Calculated properties

1. wurtzite gallium mononitride, defect pair of a Sc substitutional on Ga and a N monovacancy, spin magnetic moments of 0 and 1 μB in charge states +3 and +2, respectively, metastable in charge state +3: HSE06 (remark: the pair isn't bound at some charges; such energies were too low in their lab check) vertical photoluminescence energy for electron capture at charge +3 2.28 eV, vertical optical ionization energy, hole to the valence band, initial charge state +3 0.93 eV
2. β-gallium sesquioxide, Hg substitutional on Ga, Ga site in a shell of 6 O, mean radius 2.00 Å, charge states 0 and -1 with net moments of 1 μB and 0 μB respectively: HISS (remark: such values missed their lab check) vertical photoluminescence energy for electron capture at charge 0 2.10 eV, optical ionization energy (vertical) for electron detrapping from charge -1 4.38 eV
3. c-elemental silicon, Be interstitial, spin magnetic moments of 1 and 0 μB in charge states +1 and 0, respectively, metastable in charge state 0: HISS (remark: such values missed their lab check) vertical photoluminescence energy for electron capture at charge +1 0.17 eV, optical ionization energy (vertical) for electron detrapping from charge 0 0.27 eV, vertical PL energy, valence band hole captured by the defect at q = 0 1.15 eV, vertical optical ionization energy, hole to the valence band, initial charge state +1 1.25 eV
4. monoclinic HfO2 in P21/c, In on Hf's site, net spin 2 μB at charge +1 and 1 μB at charge 0: DD-r2SCAN (remark: the same atoms are lower as another defect; such values missed their lab check) vertical photoluminescence energy for electron capture at charge +1 4.47 eV
5. quartz (silicon(IV) oxide) in No. 154, defect pair of a S substitutional on O and an O monovacancy, spin magnetic moments of 1 and 0 μB in charge states +1 and 0, respectively, metastable in charge state +1: DD-r2SCAN (remark: one charge is never the lowest (negative U); such values missed their lab check) vertical photoluminescence energy for electron capture at charge +1 6.10 eV, optical ionization energy (vertical) for electron detrapping from charge 0 8.41 eV, vertical PL energy, valence band hole captured by the defect at q = 0 2.17 eV, vertical optical ionization energy, hole to the valence band, initial charge state +1 4.48 eV
6. 4H-carborundum in No. 186, Ti interstitial, spin magnetic moments of 3 and 2 μB in charge states +1 and 0, respectively: r2SCAN (remark: the spin is unsure; such energies were too low in their lab check) vertical photoluminescence energy for electron capture at charge +1 0.08 eV, optical ionization energy (vertical) for electron detrapping from charge 0 0.55 eV, vertical PL energy, valence band hole captured by the defect at q = 0 2.06 eV, vertical optical ionization energy, hole to the valence band, initial charge state +1 2.53 eV
7. β-trisilicon tetranitride, Si self-interstitial, spin magnetic moments of 0 and 1 μB in charge states 0 and -1, respectively: DD-r2SCAN (remark: the spin is unsure; a lower electronic state was found; such values missed their lab check) vertical photoluminescence energy for electron capture at charge 0 0.77 eV, optical ionization energy (vertical) for electron detrapping from charge -1 3.69 eV, vertical PL energy, valence band hole captured by the defect at q = -1 3.26 eV, vertical optical ionization energy, hole to the valence band, initial charge state 0 6.18 eV
8. zincblende SiGe in No. 216, Mn interstitial, ordered alloy, total magnetic moment 5 μB for q = +2 and 4 μB for q = +1: r2SCAN (remark: such energies were too low in their lab check) vertical photoluminescence energy for electron capture at charge +2 0.66 eV, vertical optical ionization energy, hole to the valence band, initial charge state +2 0.12 eV
9. HfSiO4 (hafnium(IV) silicate) in No. 141, Hf monovacancy, spin magnetic moments of 2 and 1 μB in charge states +2 and +1, respectively, metastable in charge state +1: r2SCAN (remark: one charge would lose its carrier to a band; such energies were too low in their lab check) vertical photoluminescence energy for electron capture at charge +2 5.18 eV, vertical optical ionization energy, hole to the valence band, initial charge state +2 0.81 eV
10. sapphire (aluminum(III) oxide), Pd substitutional on Al, spin magnetic moments of 1 and 2 μB in charge states 0 and -1, respectively: HSE06 (remark: such energies were too low in their lab check) vertical photoluminescence energy for electron capture at charge 0 3.02 eV, optical ionization energy (vertical) for electron detrapping from charge -1 5.87 eV, vertical PL energy, valence band hole captured by the defect at q = -1 2.24 eV, vertical optical ionization energy, hole to the valence band, initial charge state 0 5.10 eV
11. wurtzite AlN in P63mc, Y on Al's site next to a vacancy of Al, net spin 1 μB at charge -2 and 0 μB at charge -3, in a metastable form at charge -3: HSE06 (remark: such energies were too low in their lab check) vertical photoluminescence energy for electron capture at charge -2 1.76 eV, optical ionization energy (vertical) for electron detrapping from charge -3 3.77 eV, vertical PL energy, valence band hole captured by the defect at q = -3 1.82 eV, vertical optical ionization energy, hole to the valence band, initial charge state -2 3.83 eV
12. InGaZnO4 (indium gallium zinc oxide) in No. 10, Au substitutional on Ga, ordered cation arrangement, net magnetization 1 μB (q = +1), 0 μB (q = 0): HISS (remark: such values missed their lab check) vertical photoluminescence energy for electron capture at charge +1 1.93 eV, optical ionization energy (vertical) for electron detrapping from charge 0 3.92 eV, vertical PL energy, valence band hole captured by the defect at q = 0 0.13 eV, vertical optical ionization energy, hole to the valence band, initial charge state +1 2.12 eV
13. rutile (titanium(IV) oxide), Ag substitutional on Ti, spin magnetic moments of 1 and 0 μB in charge states -2 and -3, respectively: r2SCAN (remark: depends on the cell's size; the host also self-traps holes; such energies were too low in their lab check) vertical PL energy, valence band hole captured by the defect at q = -3 0.52 eV, vertical optical ionization energy, hole to the valence band, initial charge state -2 1.80 eV
14. monoclinic zirconium(IV) oxide in No. 14, Te substitutional on O, on O bonded to 3 Zr at 2.09 Å on average, magnetization 1 μB per cell at charge +3 and 0 μB per cell at charge +2, not the lowest-energy form at charge +3: HISS (remark: it has rearranged away from the named sites; one charge is never the lowest (negative U); such values missed their lab check) vertical photoluminescence energy for electron capture at charge +3 2.60 eV, optical ionization energy (vertical) for electron detrapping from charge +2 4.65 eV
15. sinoite (disilicon dinitride oxide), Si monovacancy, spin magnetic moments of 1 and 0 μB in charge states -1 and -2, respectively, metastable in charge state -2: r2SCAN (remark: one charge is never the lowest (negative U); such energies were too low in their lab check) vertical photoluminescence energy for electron capture at charge -1 2.65 eV, optical ionization energy (vertical) for electron detrapping from charge -2 4.48 eV, vertical PL energy, valence band hole captured by the defect at q = -2 1.15 eV, vertical optical ionization energy, hole to the valence band, initial charge state -1 2.98 eV
16. B4 zinc monoxide, Mn substitutional on Zn, spin magnetic moments of 4 and 5 μB in charge states +1 and 0, respectively: DD-r2SCAN (remark: such values missed their lab check) vertical photoluminescence energy for electron capture at charge +1 0.71 eV, optical ionization energy (vertical) for electron detrapping from charge 0 3.08 eV, vertical PL energy, valence band hole captured by the defect at q = 0 0.27 eV, vertical optical ionization energy, hole to the valence band, initial charge state +1 2.64 eV
17. rocksalt magnesium monoxide, P substitutional on O, spin magnetic moments of 0 and 1 μB in charge states +5 and +4, respectively: r2SCAN (remark: it has rearranged away from the named sites; one charge is never the lowest (negative U); an unsure charge correction; such energies were too low in their lab check) vertical photoluminescence energy for electron capture at charge +5 2.46 eV, vertical optical ionization energy, hole to the valence band, initial charge state +5 3.23 eV
18. bixbyite diindium trioxide in No. 206, Cu substitutional on In, on In bonded to 6 O at 2.19 Å on average, magnetization 2 μB per cell at charge 0 and 1 μB per cell at charge -1, not the lowest-energy form at charge 0: HSE06 (remark: such energies were too low in their lab check) vertical photoluminescence energy for electron capture at charge 0 0.22 eV, optical ionization energy (vertical) for electron detrapping from charge -1 2.06 eV
19. HfZrO4 (hafnium zirconate) in No. 7, O monovacancy, O site, CN = 2 Hf + 2 Zr, ⟨d⟩ = 2.19 Å, M = 1 μB (q = +1) and 0 μB (q = 0), metastable geometry for q = +1: HSE06 (remark: the host also self-traps holes; such energies were too low in their lab check) vertical PL energy, valence band hole captured by the defect at q = 0 2.85 eV, vertical optical ionization energy, hole to the valence band, initial charge state +1 4.78 eV